Cu2 O5 Sr2 (space group No. 55), -2.4% uniaxial strain along [100] by HSEsol (remark: doubtful) -> calculated min. direct gap 0.692 eV
Bi1 Sb1 U1 (space group No. 129), +3.6% biaxial strain in the (001) plane by HSE06 -> calculated energy gap 0.00 eV